Relaxed structures from a DFT study of a Si dangling bond (backed by one Ge, one O and one Si) near the interface of HfO2/SiO2 on Si0.5Ge0.5(001) strained to Si

They can include metastable forms and reference structures, such as a clean host or a free molecule. Learned potentials proposed many of the starting structures, and made any amorphous part.

A reaction's end (Ge40H5Hf33O130Si82, charge +1), relaxed in HSE06:
290
Lattice="10.8885 0 0 0 10.8885 0 1.0953 -0.3708 38.3968" pbc="T T T"
O 2.84 2.732 0.046
O 8.303 8.117 0.093
Si 9.456 9.256 0.15
Si 4.026 3.843 0.174
Si 1.962 7.046 0.242
Si 4.023 9.434 0.24
Si 1.589 1.723 0.28
Si 7.473 1.796 0.439
Si 7.205 6.958 0.354
Si 9.099 3.604 0.457
Si 0.194 8.09 1.446
Si 2.823 0.084 1.51
Ge 5.589 8.214 1.537
Si 8.467 0.03 1.574
Si 5.634 2.735 1.556
Si 3.014 5.478 1.577
Ge 0.058 2.782 1.683
Si 8.294 5.4 1.695
Si 4.241 1.37 2.922
Si 9.751 6.779 2.944
Ge 1.527 9.503 2.889
Ge 7.002 9.593 2.947
Ge 1.538 4.19 2.98
Ge 4.302 6.83 3.033
Ge 9.735 1.306 3.115
Ge 6.913 4.077 3.073
Si 5.569 0.013 4.349
Si 2.899 2.737 4.306
Si 8.371 8.159 4.295
Si 8.343 2.724 4.421
Si 0.154 5.48 4.415
Si 2.91 8.216 4.359
Ge 5.616 5.474 4.502
Ge 0.242 10.824 4.455
Ge 6.963 1.347 5.766
Ge 1.597 1.401 5.804
Ge 4.169 4.082 5.804
Si 9.705 4.086 5.791
Ge 1.558 6.841 5.764
Ge 7.052 6.866 5.825
Si 4.258 9.543 5.778
Ge 9.657 9.493 5.794
Si 2.938 0.015 7.19
Si 8.338 0.015 7.176
Ge 5.598 2.73 7.186
Si 11.037 2.721 7.183
Si 8.38 5.438 7.194
Si 2.886 5.497 7.199
Si 5.6 8.189 7.187
Ge 11.06 8.161 7.218
Ge 4.247 1.379 8.635
Si 9.68 1.358 8.568
Ge 1.532 4.105 8.564
Ge 6.983 4.106 8.603
Si 4.262 6.812 8.581
Ge 9.684 6.794 8.642
Ge 7.005 9.532 8.583
Ge 1.555 9.566 8.608
Ge 5.66 0.02 10.029
Si 10.987 -0.006 9.972
Si 8.325 2.687 9.971
Si 2.924 2.817 9.987
Si 5.583 5.451 9.991
Si 2.939 8.177 9.969
Si 8.348 8.187 10.022
Ge 11.066 5.43 10.055
Ge 1.536 1.387 11.249
Si 4.275 4.123 11.436
Ge 9.605 4.065 11.408
Ge 6.959 6.811 11.389
Ge 1.58 6.853 11.411
Ge 4.287 9.518 11.409
Si 9.673 9.531 11.427
Ge 7.014 1.382 11.497
Si 2.907 0.083 12.643
Ge 10.999 2.632 12.735
Si 8.262 5.434 12.825
Si 2.989 5.554 12.814
Si 11.063 8.198 12.786
Si 8.319 -0.08 12.888
Si 5.582 2.743 12.854
Ge 5.662 8.177 12.907
Ge 1.638 4.052 14.024
Ge 1.607 9.611 14.047
Si 4.236 1.297 14.144
Si 9.637 6.889 14.143
Ge 9.711 1.23 14.257
Ge 6.891 4.106 14.315
Ge 4.211 6.904 14.39
Ge 7.026 9.515 14.477
Si 10.688 5.042 15.005
Si 2.655 2.457 15.408
Si 0.525 0.175 15.533
Si 8.569 2.865 15.462
Si 3.275 8.82 15.531
Si 5.065 10.45 15.513
Si 5.818 5.774 15.679
O 9.719 4.037 15.807
Si 8.229 7.838 15.806
O 1.527 1.403 15.91
O 7.058 6.753 16.086
H 2.154 5.84 16.573
O 3.112 3.257 16.733
O 8.119 2.149 16.839
H 5.304 0.052 16.899
O 11.209 10.277 16.947
O 2.53 8.747 17.009
O 5.097 5.439 17.087
H 1.927 6.361 17.056
O 8.966 8.056 17.248
Si 1.316 9.391 17.896
O 6.477 3.57 18.182
O 10.157 5.894 18.192
Si 7.849 2.728 18.335
Si 2.615 3.34 18.282
O 1.088 3.929 18.348
Si 5.314 4.651 18.476
Si 9.858 7.465 18.491
O 11.285 8.219 18.512
O 9.235 3.497 18.72
O 2.704 1.864 18.893
Si 10.536 4.478 18.925
O 3.829 4.19 18.958
O 1.98 10.251 19.077
O 7.447 1.549 19.326
O 5.955 5.56 19.639
Si 2.1 0.761 19.896
O 9.086 7.678 19.918
O 0.605 1.291 20.244
O 6.692 10.088 20.296
O 10.716 4.733 20.488
Si 7.556 0.555 20.589
O 9.159 0.284 20.721
O 2.976 0.598 21.224
Si 6.414 5.19 21.154
Si 10.404 1.042 21.387
O 7.859 4.535 21.399
Si 9.253 7.975 21.519
Hf 6.032 8.814 21.64
O 5.313 4.16 21.78
O 6.413 6.668 21.832
O 10.422 8.938 21.869
O 7.124 1.196 21.99
O 3.292 5.767 21.996
Hf 9.753 4.474 22.148
O 10.053 2.428 22.22
O 4.185 8.239 22.178
O 7.91 8.561 22.325
O 9.362 6.577 22.383
O 2.89 3.157 22.518
Si 3.923 4.38 22.54
O 1.595 7.706 22.472
O 11.02 0.272 22.67
Si 3.058 7.2 22.692
O 5.444 10.272 22.916
Hf 3.179 1.046 23.147
Hf 0.725 9.235 23.439
O 11.315 4.812 23.461
Hf 7.62 6.652 23.65
O 2.615 9.961 23.61
Hf 6.614 0.856 23.881
O 4.936 1.96 23.92
O 1.601 1.823 24.04
O 6.509 5.032 24.149
O 3.872 4.622 24.187
Hf 10.459 1.547 24.293
O 8.434 1.996 24.338
O 8.892 4.874 24.255
O 3.393 7.231 24.363
O 5.921 7.632 24.356
Hf 1.873 3.837 24.506
Hf 4.473 9.206 24.461
O 11.494 7.835 24.974
Hf 10.459 6.039 25.056
O 8.766 7.451 25.105
O 10.67 10.615 25.065
O 6.245 10.166 25.236
Hf 7.532 3.623 25.343
Hf 5.081 5.939 25.317
O 3.738 0.349 25.379
O 11.036 3.08 25.586
O 1.412 5.495 25.774
O 6.612 1.689 25.873
Hf 4.577 2.207 26.054
O 2.745 3.01 26.215
O 5.619 4.025 26.251
Hf 2.187 7.327 26.335
O 3.74 8.787 26.353
O 6.733 6.279 26.651
O 3.788 6.042 26.83
O 9.822 6.004 26.929
O 8.637 9.774 26.851
Hf 6.852 -0.242 27.101
Hf 8.336 7.59 27.111
Hf 10.556 10.433 27.119
O 1.487 0.78 27.18
O 8.02 3.764 27.236
O 1.311 9.126 27.196
Hf 3.046 10.479 27.238
O 9.96 1.464 27.366
Hf 0.967 2.717 27.49
O 4.724 0.893 27.672
O 6.542 8.819 27.894
Hf 6.544 4.925 28.223
O 10.008 7.94 28.346
O 1.971 6.905 28.389
O 7.295 1.144 28.52
O 10.419 3.92 28.529
O 2.278 3.788 28.643
Hf 8.905 2.505 28.709
O 4.945 3.672 28.777
Hf 3.407 5.475 28.814
O 8.059 6.182 28.868
Hf 9.99 5.864 29.074
O 5.25 6.394 29.171
O 2.801 9.724 29.195
O 10.655 10.333 29.197
Hf 0.864 8.516 29.304
Hf 5.631 1.888 29.536
O 0.956 1.873 29.682
O 7.331 3.474 29.737
Hf 5.804 8.331 29.722
O 5.437 10.482 29.971
O 3.766 1.511 30.226
O 11.097 6.943 30.439
Hf 2.39 2.974 30.528
O 9.302 1.877 30.595
O 2.931 5.11 30.698
O 7.413 8.212 30.708
Hf 3.642 10.368 30.845
Hf 10.926 0.49 30.91
O 9.575 4.653 31.082
O 4.444 8.482 31.221
O 0.937 9.362 31.211
O 5.888 2.502 31.575
Hf 7.963 3.245 31.727
O 1.98 0.852 31.927
O 1.1 3.693 31.985
Si 10.619 4.498 32.293
Si 7.749 8.41 32.272
O 3.544 3.393 32.387
O 7.111 4.924 32.424
O 9.207 7.85 32.532
Hf 11.195 7.868 32.47
O 9.914 0.098 32.603
O 2.434 7.219 32.589
O 7.5 9.955 32.648
Si 4.862 2.605 32.843
Hf 2.552 5.193 32.78
O 11.277 5.815 32.94
O 7.85 1.71 32.961
O 3.253 9.846 33.021
O 6.543 7.593 33.09
O 4.283 1.128 33.214
Si 8.446 0.25 33.25
Si 2.778 0.478 33.315
O 4.768 5.957 33.274
Hf 4.095 7.958 33.286
O 9.818 3.581 33.401
Si 6.415 5.944 33.426
O 5.452 3.316 34.186
O 11.218 8.708 34.271
O 1.952 0.779 34.632
O 2.474 5.21 34.743
O 7.219 5.846 34.843
O 8.297 0.067 34.874
Si 10.021 3.426 35.059
O 3.458 7.622 35.146
O 11.54 2.871 35.424
O 8.827 2.501 35.591
O 9.67 4.903 35.598
O 9.297 7.453 35.597
O 3.513 2.522 35.677
Si 5.136 2.784 35.708
Si 10.791 8.129 35.702
O 6.227 1.566 35.836
Si 1.985 1.938 35.77
Si 8.523 6.047 35.798
Si 2.483 6.459 35.761
Si 7.838 1.242 35.877
O 11.869 6.986 36.07
O 5.462 3.768 36.974
O 10.836 9.199 36.96
O 1.898 1.228 37.226
O 2.904 5.888 37.228
O 7.913 5.953 37.302
O 8.151 0.786 37.387
H 5.721 9.614 37.396
H 10.667 3.655 37.523
O 3.988 7.954 38.24
